{"compound": "CuMg14MnO16", "space_group": "Pmmm", "method": "r2SCAN+U", "average volume per atom [Å³/atom]": 9}
{"compound": "HfZrCTe", "space_group": "P63mc", "method": "r²SCAN", "mean Bader charge on hafnium atoms [e]": 1.75, "mean Bader charge on zirconium atoms [e]": 1.66, "mean Bader charge on carbon atoms [e]": -2.25, "mean Bader charge on tellurium atoms [e]": -1.16}